| Formula | Space group | Case | Theory | Remark | Result |
|---|---|---|---|---|---|
| α-Al2O3 | R-3c | C–vacancy defect pair (C(Al)–v(Al)), charge +3, spin 5/2, about C1 symmetry, nucleus: O with 3 Al at 1.86 to 1.94 Å, 4.12 Å from the atom with the most spin, mean of 2 alike | HSE06 | - | ¹⁷O isotropic hyperfine coupling constant -9.53 MHz; ¹⁷O dipolar hyperfine coupling T (A∥ = a_iso + 2T) -24.1 MHz; C_Q(¹⁷O) -13.0 MHz; quadrupole asymmetry parameter 0.21; integrated spin magnetization in the atom's Voronoi volume 0.774 electrons; spin-up minus spin-down s occupation in the atom's PAW sphere 0.012 electrons |
| Si4O5N2 in the amorphous state | - | reaction Si-O + NH3 → Si-NH2 + H-O of one molecule with one Si-O bond, at one 1.67 Å bond picked for a low transition state and for a low product, with the attacked Si bonded to 3 O and 1 N, and the leaving O to 2 Si at an angle of 91° to the bond | rev-vdW-DF2 on r2SCAN+rVV10 geometries | the same calculation in r2SCAN+rVV10 missed its lab check on reaction energies; a learned potential made the glass; other bonds change too | reaction energy ΔE referenced to the isolated molecule and the bare glass, negative if favorable -0.42 eV |
| ZnMe2 adsorbed on bare amorphous InGaZnO4 | - | coverage 0.86 per nm², intact | HSE06-D3//r2SCAN+rVV10 | not checked against measurements; one small patch, and a learned potential made the glass; at best metastable, as a reacted form is lower in r2SCAN+rVV10 | electronic adsorption energy ΔE_ads, exothermic negative -1.27 eV |
| Ir dissolved interstitially in low-k organosilicate glass (SiCOH) with two CH3 groups for every three Si | - | charge +1, mean over cells | r2SCAN | not checked against measurements; the glass is a bond-switching model; a saddle is unconfirmed; a lower path may be missing | diffusion barrier for 10 Å of travel starting at the global-minimum site 3.21 eV |
| monoclinic-phase HfO2(010) capacitor with Mo(110) electrodes and 5.6 excess O atoms per nm² | - | O atom (bonded to 1 Mo at 2.02 Å and 2 Hf at 2.04 to 2.05 Å; 1.9 Å into the monoclinic HfO2(010) from the electrode's outer plane) in a stack | r2SCAN ΔSCF | atoms' shifts narrowly missed their lab check; one small model of the interface; the shift's zero is unsure by a few tenths of an eV | O 1s BE shift (reference: mean peak position in monoclinic HfO2(010), 3–5.5 Å from the metal) -0.61 eV |
| gaseous [Li(OEt)]2 | - | - | PBE0-D3(BJ) | - | permanent dipole moment 0.35 D; HOMO level -6.13 eV; computed E_gap (HOMO-LUMO) 5.67 eV; vibrational zero-point energy 373.5 kJ/mol; standard-state entropy at 298 K 418 J/(mol K); harmonic wavenumber of the most intense infrared absorption 1207 1/cm |
| tetragonal Mo3B2 | P4/mbm | r2SCAN structure | r2SCAN + Boltzmann transport with a constant mean free path | this method missed its lab check | ordinary low-field Hall coefficient R_H for B ∥ a at 295 K (negative for electrons) -1.25 ×10⁻¹⁰ m³/C; ordinary Hall coefficient R_0 in the low-field limit (T = 295 K, H ∥ c, negative for electrons) -0.965 ×10⁻¹⁰ m³/C; direction-averaged initial slope dρ_H/dB of the ordinary Hall resistivity at 295 K (negative if electron-like) -1.15 ×10⁻¹⁰ m³/C |
| amorphous Ga-Zn oxide (Ga:Zn = 1:1) | - | Ga atom (bonded to 4 O; 3.34 Å from the defect) at interstitial H (charge -1; as H on metal; nearest metals Zn at 1.7 Å, Zn at 1.9 Å, Zn at 2.3 Å, Zn at 2.8 Å and Zn at 3.0 Å) | HSE06 on r2SCAN geometries | such values missed their lab check; a learned potential made the glass; usually not the lowest form at this charge; includes a lasting rearrangement of the glass | gallium-71 quadrupolar coupling C_Q 8.8 MHz |